{"compound": "monoclinic hafnium oxide", "system": "Bi_Hf, charge 0, spin 1/2, about C1 symmetry, nucleus: O with 2 Hf at 2.03 to 2.11 Å and 1 Bi at 2.13 Å, 2.13 Å from the atom with the most spin", "method": "HSE06 hybrid DFT", "remark": "this charge is never the stable one", "¹⁷O principal hyperfine coupling constant (smallest in magnitude) [MHz]": -29.5, "intermediate-magnitude principal value of the ¹⁷O hyperfine tensor [MHz]": -29.7, "¹⁷O principal hyperfine coupling constant (largest in magnitude) [MHz]": -85.1, "core-polarization contribution to the ¹⁷O isotropic hyperfine coupling constant [MHz]": 15.1}
{"compound": "monoclinic zirconia", "space_group": "P21/c", "system": "Sr_Zr-Si_Zr, charge -1, spin 1/2, about C1 symmetry, nucleus: O with 1 Si at 1.69 Å, 1 Zr at 2.18 Å and 1 Sr at 2.56 Å, 2.11 Å from the atom with the most spin", "method": "HSE06 hybrid DFT", "remark": "this charge is never the stable one", "¹⁷O principal hyperfine coupling constant (smallest in magnitude) [MHz]": -34.6, "intermediate-magnitude principal value of the ¹⁷O hyperfine tensor [MHz]": -35.4, "¹⁷O principal hyperfine coupling constant (largest in magnitude) [MHz]": -185, "core-polarization contribution to the ¹⁷O isotropic hyperfine coupling constant [MHz]": 42.3}
{"compound": "HfZrO4", "space_group": "Pc", "system": "C on O's site next to F on O's site, polar orthorhombic phase, Hf and Zr in alternate (001) planes, charge -2, spin 1/2, on the O site with 1 Hf and 2 Zr at a mean 2.11 Å and the O site with 2 Hf and 2 Zr at a mean 2.19 Å, about C1 symmetry, nucleus: O with 2 Zr at 2.01 to 2.20 Å and 1 Hf at 2.08 Å, 2.2 Å from the atom with the most spin", "method": "HSE06 hybrid DFT", "¹⁷O principal hyperfine coupling constant (smallest in magnitude) [MHz]": -1.58, "intermediate-magnitude principal value of the ¹⁷O hyperfine tensor [MHz]": -1.99, "¹⁷O principal hyperfine coupling constant (largest in magnitude) [MHz]": -13.6, "core-polarization contribution to the ¹⁷O isotropic hyperfine coupling constant [MHz]": 2.31}
{"compound": "rutile germanium dioxide", "system": "Ga_Ge-Al_Ge, charge 0, spin 1, about Cs symmetry, nucleus: O with 3 Ge at 1.89 to 1.90 Å, 4.91 Å from the atom with the most spin, mean of 2 alike", "method": "HSE06 hybrid DFT", "¹⁷O principal hyperfine coupling constant (smallest in magnitude) [MHz]": 0.64, "intermediate-magnitude principal value of the ¹⁷O hyperfine tensor [MHz]": 0.93, "¹⁷O principal hyperfine coupling constant (largest in magnitude) [MHz]": -7.78, "core-polarization contribution to the ¹⁷O isotropic hyperfine coupling constant [MHz]": 2.23}
{"compound": "α-quartz silica", "space_group": "P3221", "system": "S_O-Al_Si, charge 0, spin 1/2, about C1 symmetry, nucleus: O with 2 Si at 1.62 Å, 3.11 Å from the atom with the most spin", "method": "HSE06 hybrid DFT", "¹⁷O principal hyperfine coupling constant (smallest in magnitude) [MHz]": -7.44, "intermediate-magnitude principal value of the ¹⁷O hyperfine tensor [MHz]": -7.46, "¹⁷O principal hyperfine coupling constant (largest in magnitude) [MHz]": -16.9, "core-polarization contribution to the ¹⁷O isotropic hyperfine coupling constant [MHz]": 2.25}
{"compound": "beta-gallium oxide", "system": "Ca_Ga-Be_Ga, charge -1, spin 1/2, on the Ga site with 4 O at a mean 1.84 Å and the Ga site with 6 O at a mean 2.00 Å, about C1 symmetry, nucleus: O with 1 Be at 1.63 Å and 2 Ga at 1.84 to 1.93 Å, 2.41 Å from the atom with the most spin", "method": "HSE06 hybrid DFT", "¹⁷O principal hyperfine coupling constant (smallest in magnitude) [MHz]": -1.47, "intermediate-magnitude principal value of the ¹⁷O hyperfine tensor [MHz]": -1.62, "¹⁷O principal hyperfine coupling constant (largest in magnitude) [MHz]": -55.7, "core-polarization contribution to the ¹⁷O isotropic hyperfine coupling constant [MHz]": 15.1}
{"compound": "rutile TiO2", "space_group": "P42/mnm", "system": "Ru on Ti's site, charge 0, spin 1, about D2h symmetry, nucleus: O with 1 Ru at 1.95 Å and 2 Ti at 1.99 Å, 1.95 Å from the atom with the most spin, mean of 2 alike", "method": "HSE06 hybrid DFT", "¹⁷O principal hyperfine coupling constant (smallest in magnitude) [MHz]": -1.62, "intermediate-magnitude principal value of the ¹⁷O hyperfine tensor [MHz]": 7.89, "¹⁷O principal hyperfine coupling constant (largest in magnitude) [MHz]": -9.11, "core-polarization contribution to the ¹⁷O isotropic hyperfine coupling constant [MHz]": 6.24}
{"compound": "HfSiO4", "space_group": "I41/amd", "system": "B on Si's site next to Si on Hf's site, charge -2, spin 1/2, about Cs symmetry, nucleus: O with 1 Si at 1.60 Å and 1 Hf at 2.17 Å, 2.28 Å from the atom with the most spin", "method": "HSE06 hybrid DFT", "¹⁷O principal hyperfine coupling constant (smallest in magnitude) [MHz]": -107, "intermediate-magnitude principal value of the ¹⁷O hyperfine tensor [MHz]": -107, "¹⁷O principal hyperfine coupling constant (largest in magnitude) [MHz]": -132, "core-polarization contribution to the ¹⁷O isotropic hyperfine coupling constant [MHz]": 4.86}
{"compound": "corundum (alumina)", "system": "Ni_i, charge +3, spin 1/2, about Ci symmetry, nucleus: O with 1 Ni at 1.85 Å and 4 Al at 1.92 to 2.20 Å, 1.85 Å from the atom with the most spin, mean of 2 alike", "method": "HSE06 hybrid DFT", "¹⁷O principal hyperfine coupling constant (smallest in magnitude) [MHz]": -9.47, "intermediate-magnitude principal value of the ¹⁷O hyperfine tensor [MHz]": -9.85, "¹⁷O principal hyperfine coupling constant (largest in magnitude) [MHz]": -11.6, "core-polarization contribution to the ¹⁷O isotropic hyperfine coupling constant [MHz]": -1.11}
{"compound": "hexagonal lanthanum oxide", "space_group": "P-3m1", "system": "Si_La-N_O, charge -1, spin 1/2, on the O site with 4 La at a mean 2.39 Å, about C1 symmetry, nucleus: O with 4 La at 2.32 to 2.42 Å, 4.61 Å from the atom with the most spin", "method": "HSE06 hybrid DFT", "remark": "this charge is never the stable one; the cell is far too small for this state", "¹⁷O principal hyperfine coupling constant (smallest in magnitude) [MHz]": 1.58, "intermediate-magnitude principal value of the ¹⁷O hyperfine tensor [MHz]": 1.81, "¹⁷O principal hyperfine coupling constant (largest in magnitude) [MHz]": -10.7, "core-polarization contribution to the ¹⁷O isotropic hyperfine coupling constant [MHz]": 2.90}
{"compound": "ZnO (zinc oxide)", "system": "Pd_Zn, charge +1, spin 3/2, about C3v symmetry, nucleus: O with 3 Zn at 2.01 Å and 1 Pd at 2.06 Å, 2.06 Å from the atom with the most spin", "method": "HSE06 hybrid DFT", "¹⁷O principal hyperfine coupling constant (smallest in magnitude) [MHz]": -12.6, "intermediate-magnitude principal value of the ¹⁷O hyperfine tensor [MHz]": -12.6, "¹⁷O principal hyperfine coupling constant (largest in magnitude) [MHz]": -47.5, "core-polarization contribution to the ¹⁷O isotropic hyperfine coupling constant [MHz]": 13.3}
{"compound": "rutile tin dioxide", "system": "Hg_Sn, charge 0, spin 1, about D2h symmetry, nucleus: O with 2 Sn at 2.04 to 2.05 Å and 1 Hg at 2.17 Å, 2.17 Å from the atom with the most spin, mean of 4 alike", "method": "HSE06 hybrid DFT", "¹⁷O principal hyperfine coupling constant (smallest in magnitude) [MHz]": -8.39, "intermediate-magnitude principal value of the ¹⁷O hyperfine tensor [MHz]": -8.98, "¹⁷O principal hyperfine coupling constant (largest in magnitude) [MHz]": -70.6, "core-polarization contribution to the ¹⁷O isotropic hyperfine coupling constant [MHz]": 17.3}